{"compound": "CF4 phase II", "method": "LDA", "theoretical band gap [eV]": 9.06}